A 2D slab of α-AgF$_2$ (1L) was studied in r²SCAN, where its work function equals 7.3 eV.
Within GGA-PBEsol, a neutral O vacancy (site 3 of 6) in orthorhombic ordered Hf$_{0.75}$Zr$_{0.25}$O$_2$ (Pmm2, no. 25) (vs. pure elements, 24 atoms/cell) is found to have a formation energy of 6.1 eV.
The (11-20) facet of rhombohedral Sr$_2$F$_3$Cl (R3m, no. 160) (t$_{film}$ = 6.3 Å) was studied in GGA-PBE, where its ionization potential equals 6.1 eV.
Within WC, the (001) facet of tetragonal ScAu$_2$ (I4/mmm, no. 139) (t$_{film}$ = 4.4 Å) (remark: doubtful: it includes the strain energy of another functional's geometry) is found to have a surface energy of 1.8 J/m².